{"formula": "BN", "sg": "F-43m", "case": "Ni on B's site, charge -1, spin 1, about Cs symmetry, nucleus: B with 4 N at 1.50 to 1.58 Å, 2.64 Å from the atom with the most spin, mean of 2 alike", "xc": "DD-PBE0 on HSE06 geometries", "isotropic hyperfine parameter a for ¹¹B [MHz]": -2.18, "axial part b of the boron-11 hyperfine tensor (where A∥ = a + 2b) [MHz]": 1.18, "CQ(¹¹B) [MHz]": -0.66, "site spin magnetisation (Voronoi-cell integration) [electrons]": -0.002}
{"formula": "MgO", "sg": "Fm-3m", "case": "B on Mg's site next to a vacancy of Mg, charge 0, spin 1/2, about Cs symmetry, nucleus: B with 3 O at 1.39 to 1.45 Å and 2 Mg at 2.40 Å, part of the defect, 3.34 Å from the atom with the most spin", "xc": "PBEsol on HSE06 geometries", "remark": "HSE06, which gave the structure, may spread the hole too far", "isotropic hyperfine parameter a for ¹¹B [MHz]": -0.71, "axial part b of the boron-11 hyperfine tensor (where A∥ = a + 2b) [MHz]": 0.33, "CQ(¹¹B) [MHz]": 3.12, "site spin magnetisation (Voronoi-cell integration) [electrons]": 0.000}